Calculated properties

| Formula | Space group | System | Functional | Result |
|---|---|---|---|---|
| MgZnO2 | Pmc21 | +4.5% shear strain between [001] and [100] | vdW-DF | E_strain 3.601 meV per atom; tangential stress 2.019 GPa |
| Sn2Si3Ge5 | R3m, rhombohedral | under uniaxial strain of -1.5% in the [0001] direction | PET-OMAD-S (machine-learned potential) | E_strain 1.669 meV per atom; uniaxial stress (tension positive) -1.476 GPa |
| wurtzite AlAs | P63mc | -3% biaxial strain in the (10-10) plane | GFN1-xTB (tight binding) | E_strain 14.60 meV per atom; mean biaxial stress (tension positive) -3.618 GPa |
| Sr6SiGeO2 | Pmma, orthorhombic | biaxially strained by +2.4% in the (001) plane, cell otherwise fixed | PBE | E_strain 9.320 meV per atom; mean biaxial stress (tension positive) 2.278 GPa |